[r2SCAN meta-GGA] CuNiEuP2 (I-4m2): crystallographic density Dx = 7.37 g/cm^3, energy above the convex hull of competing phases = 3 meV/atom, cohesion energy = 4.34 eV atom⁻¹, Fermi-level density of states = 0.41 per eV per atom
[r2SCAN meta-GGA] CsFeC2O6 (R-3): crystallographic density Dx = 3.65 g/cm^3, cohesion energy = 5.42 eV atom⁻¹
[r²SCAN+rVV10] CsSi2O3N (Imma): crystallographic density Dx = 3.76 g/cm^3, energy above the convex hull of competing phases = 23 meV/atom, cohesion energy = 5.85 eV atom⁻¹
[r2SCAN meta-GGA] C40 CrSi2 (P6222): crystallographic density Dx = 5.17 g/cm^3, energy above the convex hull of competing phases = 21 meV/atom, cohesion energy = 4.52 eV atom⁻¹ [observed: density = 5 g/cm³ (hexagonal, theoretical density)]
[r2SCAN meta-GGA] Ta2LuTlO8 (P2): crystallographic density Dx = 9.53 g/cm^3, energy above the convex hull of competing phases = 6 meV/atom, cohesion energy = 6.59 eV atom⁻¹
[r²SCAN+U] cubic perovskite SrCrO3 (Pm-3m): crystallographic density Dx = 5.60 g/cm^3, Fermi-level density of states = 0.57 per eV per atom
[r2SCAN meta-GGA] manganese orthosilicate (Cmcm): crystallographic density Dx = 3.50 g/cm^3, cohesion energy = 5.61 eV atom⁻¹ [observed: Mn2SiO4 (tephroite, Pnma): density = 4.11 g/cm³]
[r²SCAN+D4] As4S5 (P21/m): crystallographic density Dx = 3.32 g/cm^3, energy above the convex hull of competing phases = 7 meV/atom [observed: density = 3.41 g/cm³ (uzonite, from X-ray cell)]
[r²SCAN+D4] GeCl3F (P21/c): crystallographic density Dx = 2.46 g/cm^3
[r²SCAN+D4] C3H3S2I (P-1): crystallographic density Dx = 2.46 g/cm^3
[DFT (PBE)] Pb3Cd3La2 (Pmmm): crystallographic density Dx = 8.99 g/cm^3, energy above the convex hull of competing phases = -15 meV/atom, cohesion energy = 2.85 eV atom⁻¹, Fermi-level density of states = 0.54 per eV per atom
[r2SCAN meta-GGA] CoK2H7 (Cm), without spin polarization: crystallographic density Dx = 2.02 g/cm^3, cohesion energy = 2.48 eV atom⁻¹
[r2SCAN meta-GGA] IrP3H3 (C2/m): crystallographic density Dx = 5.64 g/cm^3, energy above the convex hull of competing phases = 94 meV/atom, cohesion energy = 3.80 eV atom⁻¹
[vdW-DF-cx] rock-salt tin selenide: crystallographic density Dx = 6.14 g/cm^3, energy above the convex hull of competing phases = 7 meV/atom, Fermi-level density of states = 0.02 per eV per atom [observed: SnSe (orthorhombic, Pnma): density = 6.18 g/cm³]
[r²SCAN+rVV10] cobalt(II) perchlorate (R-3): crystallographic density Dx = 3.11 g/cm^3, energy above the convex hull of competing phases = 195 meV/atom, cohesion energy = 2.96 eV atom⁻¹ [observed: Co(ClO4)2 (R-3m): density = 2.95 g/cm³]
[r²SCAN+U+rVV10] Mo3V2Li5O10 (P-1): crystallographic density Dx = 5.06 g/cm^3, energy above the convex hull of competing phases = 6 meV/atom